First-principles data

With HSE, we obtain for Zr on Hf's site next to a vacancy of O in monoclinic HfO2 (P21/c) (on the O site with 4 Hf neighbours at a mean 2.20 Å, net spin 0 μB at charge 0 and 1 μB at charge -1) (remark: such barriers missed their lab check, and real ones can be far lower) a classical capture barrier from the configuration-coordinate curves (electron capture at charge 0) of 0.01 eV and a Marcus capture barrier (electron capture at charge 0) of 0.01 eV. Calculations on the Sb(Ga) defect in GaN (M_tot = 0 μ_B at q = +2, M_tot = 1 μ_B at q = +1) with HSE (remark: such barriers missed their lab check, and real ones can be far lower) yield a classical capture barrier from the configuration-coordinate curves (hole capture at charge +1) of 0.90 eV. Calculations on S on O's site in bixbyite In2O3 (Ia-3) (net spin 0 μB at charge +6 and 1 μB at charge +5) with DD-r²SCAN (remark: it has rearranged away from the named sites; the same atoms are lower as another defect; a lower electronic state was found; one charge is never the lowest (negative U); an unsure charge correction; one vibration describes it poorly; the host also self-traps holes; such barriers missed their lab check, and real ones can be far lower) yield a classical capture barrier from the configuration-coordinate curves (hole capture at charge +5) of 0.49 eV. With HSE, we obtain for V(Al)-Y(Al) in AlN (total spin moment of 1 μB in the -2 charge state and 0 μB in the -3 charge state, with a metastable structure in the -3 charge state) (remark: the carrier changes its orbital on the way; such barriers missed their lab check, and real ones can be far lower) a classical capture barrier from the configuration-coordinate curves (electron capture at charge -2) of 1.62 eV, a Marcus capture barrier (electron capture at charge -2) of 0.71 eV and a Marcus capture barrier (hole capture at charge -3) of 0.89 eV. Calculations on the Ge(i) defect in Si (total spin moment of 1 μB in the +1 charge state and 0 μB in the 0 charge state, with a metastable structure in the 0 charge state) with r²SCAN (remark: one charge is never the lowest (negative U); one vibration describes it poorly; from an extrapolated curve; such barriers missed their lab check, and real ones can be far lower) yield a classical capture barrier from the configuration-coordinate curves (electron capture at charge +1) of 0.00 eV and a classical capture barrier from the configuration-coordinate curves (hole capture at charge 0) of 0.02 eV. With HISS, we obtain for the V(O) defect in A-type La2O3 (6-fold La-coordinated O site, mean distance 2.73 Å, total magnetic moment 1 μB for q = +1 and 0 μB for q = 0) (remark: such barriers missed their lab check, and real ones can be far lower) a classical capture barrier from the configuration-coordinate curves (electron capture at charge +1) of 0.10 eV and a Marcus capture barrier (electron capture at charge +1) of 0.10 eV. With HSE, we obtain for the Ca(Si) defect in 4H-SiC (Si(k) site, total magnetization 1 μ_B (q = -1) and 0 μ_B (q = -2)) (remark: from an extrapolated curve; such barriers missed their lab check, and real ones can be far lower) a classical capture barrier from the configuration-coordinate curves (hole capture at charge -2) of 1.16 eV. With HISS, we obtain for the V(Ga) defect in InGaZnO4 (P2/m, monoclinic) (cation-ordered structure, total magnetic moment 1 μB for q = -2 and 0 μB for q = -3) (remark: one charge is never the lowest (negative U); the same atoms are lower as another defect; such barriers missed their lab check, and real ones can be far lower) a classical capture barrier from the configuration-coordinate curves (electron capture at charge -2) of 0.02 eV, a Marcus capture barrier (electron capture at charge -2) of 0.04 eV and a Marcus capture barrier (hole capture at charge -3) of 0.12 eV. With DD-r²SCAN, we obtain for the Re(Ge) defect in Ge (M_tot = 1 μ_B at q = 0, M_tot = 0 μ_B at q = -1) (remark: from an extrapolated curve; such barriers missed their lab check, and real ones can be far lower) a classical capture barrier from the configuration-coordinate curves (hole capture at charge -1) of 0.00 eV. Calculations on the Rh(Si) defect in beta-Si3N4 (P63/m, hexagonal) (M_tot = 0 μ_B at q = -3, M_tot = 1 μ_B at q = -4) with r²SCAN (remark: one charge is never the lowest (negative U); the spin is unsure; an unsure charge correction; such barriers missed their lab check, and real ones can be far lower) yield a classical capture barrier from the configuration-coordinate curves (electron capture at charge -3) of 0.01 eV, a Marcus capture barrier (electron capture at charge -3) of 0.00 eV and a Marcus capture barrier (hole capture at charge -4) of 2.13 eV. With HISS, we obtain for the V(Si) defect in zincblende SiGe (ordered-alloy cell, N↑ − N↓ equivalent to 3 μB with defect charge -1 and 2 μB with defect charge -2) (remark: the spin is unsure; the carrier changes its orbital on the way; from an extrapolated curve; such barriers missed their lab check, and real ones can be far lower) a classical capture barrier from the configuration-coordinate curves (electron capture at charge -1) of 0.00 eV. With r²SCAN, we obtain for Pd on Al's site in α-Al2O3 (R-3c) (net spin 0 μB at charge +1 and 1 μB at charge 0) (remark: such barriers missed their lab check, and real ones can be far lower) a classical capture barrier from the configuration-coordinate curves (hole capture at charge 0) of 0.36 eV and a Marcus capture barrier (hole capture at charge 0) of 0.25 eV. With r²SCAN, we obtain for the Al(Si) defect in alpha-quartz SiO2 (P3221, trigonal) (M_tot = 2 μ_B at q = +1, M_tot = 1 μ_B at q = 0) (remark: one charge would lose its carrier to a band; depends on the cell's size; such barriers missed their lab check, and real ones can be far lower) a classical capture barrier from the configuration-coordinate curves (hole capture at charge 0) of 0.22 eV. Calculations on a vacancy of O next to a vacancy of O in β-Ga2O3 (C2/m) (on the O site with 3 Ga neighbours at a mean 1.91 Å and the O site with 3 Ga neighbours at a mean 1.87 Å, net spin 1 μB at charge +3 and 0 μB at charge +2, in a metastable form at charge +3) with HSE (remark: one charge is never the lowest (negative U); the pair isn't bound at some charges; from an extrapolated curve; such barriers missed their lab check, and real ones can be far lower) yield a classical capture barrier from the configuration-coordinate curves (electron capture at charge +3) of 0.67 eV. With DD-r²SCAN, we obtain for the Be(C) defect in cubic diamond (C) (M_tot = 3 μ_B at q = +1, M_tot = 2 μ_B at q = 0) (remark: the spin is unsure; such barriers missed their lab check, and real ones can be far lower) a classical capture barrier from the configuration-coordinate curves (hole capture at charge 0) of 0.00 eV and a Marcus capture barrier (hole capture at charge 0) of 0.00 eV. With HSE, we obtain for the W(Zr) defect in monoclinic ZrO2 (M_tot = 1 μ_B at q = +1, M_tot = 2 μ_B at q = 0) (remark: such barriers missed their lab check, and real ones can be far lower) a classical capture barrier from the configuration-coordinate curves (electron capture at charge +1) of 0.17 eV and a Marcus capture barrier (electron capture at charge +1) of 0.16 eV.